compound  symmetry  case  theory  remark  result
amorphous In-Ga mixed oxide with a molar In-to-Ga ratio of 3:1  -  O atom (bonded to 2 In and 2 Ga; 3.00 Å from the defect) at an O vacancy (charge +2; the missing O was bonded to 2 In and 1 Ga; nearest metals In at 2.1 Å, Ga at 2.4 Å, In at 2.8 Å, In at 3.1 Å and In at 3.5 Å)  HSE06 on r²SCAN geometries  such values missed their lab check; a learned potential made the glass; includes a lasting rearrangement of the glass  ¹⁷O quadrupolar coupling constant C_Q 2.68 MHz
O-vacancy defect near the interface of an amorphous Al<sub>2</sub>O<sub>3</sub> film on amorphous In<sub>3</sub>GaZn<sub>2</sub>O<sub>8</sub>  -  2.2 Å into the amorphous Al2O3 from interface 1, total charge +1, reaction: H in the O vacancy → the vacancy + H on a nearby anion  HSE06 + transition-state theory with a kT/h prefactor  one path at one site in one model; an end point may not be fully relaxed; more than one step, with one saddle converged; the products have a lower arrangement; not checked against measurements  log10 k<sub>r</sub> (s⁻¹, ZPE-corrected, T = 125 °C) -16.6; log10 k<sub>r</sub> (s⁻¹, ZPE-corrected, T = 400 °C) -4.3
[Ba(C<sub>2</sub>H<sub>4</sub>NO<sub>2</sub>)(H<sub>2</sub>O)<sub>8</sub>]⁺(aq)  -  distorted tricapped trigonal prismatic, singlet, ligand bound by 1 carboxyl O; ligand, in any protonation state: glycinate  ωB97M-V/SMD//B3LYP-D4 with no outer waters  -  HOMO energy -9.782 eV; LUMO eigenvalue (state may have diffuse character) 0.278 eV; gas-to-solution transfer energy (continuum solvent model) -351.7 kJ mol⁻¹; magnitude of the dipole moment with the center of mass as origin 16.23 D
W vacancy in free-standing monolayer 2H-WSe<sub>2</sub> under 2% biaxial tensile strain  -  -  HSE06  the spin is unsure; such sites, shapes and spins missed their lab check  N_↑ − N_↓ (q = +1) 1 Bohr magnetons; N_↑ − N_↓ (q = -1) 1 Bohr magnetons; N_↑ − N_↓ (q = -2) 2 Bohr magnetons
amorphous InGaZnO4  -  Ga atom (bonded to 4 O at 1.82 to 1.88 Å), defect-free, quenched sample 4  HSE06 on r²SCAN geometries  such values missed their lab check; a learned potential made the glass  ⁷¹Ga C_Q 16.8 MHz
hydrolysis of SiF<sub>3</sub>–OSi(OH)<sub>3</sub> (a cluster mimicking SiO<sub>2</sub>) at the Si–O bond promoted by H<sub>2</sub>SO<sub>4</sub>(aq)  -  reactants plus 3 explicit H2O, preformed etchant complex conc. 1 M, associative mechanism  PBE0-D3(BJ)/SMD//B3LYP-D4  this method missed its lab check; no saddle was found, so a constrained structure stands in for it  Gibbs free energy of the first transition state (Si-O bond formation) relative to the separated reactants at 25 °C 25.9 kJ mol⁻¹
cubic SrTiO3  Pm-3m  Nb on Ti's site  r²SCAN  -  net atomic charge of Nb from Bader analysis, defect charge state +1 2.86 e
Mo(HCl)(NH)Cl<sub>2</sub> on β-Mo<sub>2</sub>N(001) with both Mo and N atoms in the terminating layer  -  -  rev-vdW-DF2  some starts fell apart, so it may be short-lived  Mo–N bond length in the adsorbate 2.02 Å; N–H bond length in the adsorbate 1.03 Å
θ-Al2O3  C2/m  F on O's site next to a vacancy of Al, in its lowest form at each charge  DD-r²SCAN  not checked against measurements  transition level ε(1−/2−) measured from the VBM 3.12 eV; pressure coefficient of the (-1/-2) transition level relative to the valence band maximum 5 meV/GPa; d[E<sub>C</sub> − ε(-1/-2)]/dP 40 meV/GPa
gaseous InCl(OMe)  -  name: chloro(methoxo)indium  binary-encounter-Bethe (BEB) theory on Hartree-Fock orbitals with an ωB97M-V threshold  not checked against measurements  10 eV total electron ionisation (EI) cross-section 0.132 Å²; 12 eV total electron ionisation (EI) cross-section 0.385 Å²; 15 eV total electron ionisation (EI) cross-section 1.68 Å²; 20 eV total electron ionisation (EI) cross-section 4.09 Å²; 30 eV total electron ionisation (EI) cross-section 7.40 Å²; 50 eV total electron ionisation (EI) cross-section 10.4 Å²
the gas-phase dissociative electron attachment e⁻ + Cr(PF3) → Cr⁻ + PF3  -  -  CCSD(T)//ωB97X-D3(BJ)  not checked against measurements  thermochemical threshold at 0 K -0.59 eV
gaseous Mo(NH2O)(OH)Cl2  -  -  ωB97M-V//ωB97X-D3(BJ)  -  ground-state spin multiplicity 3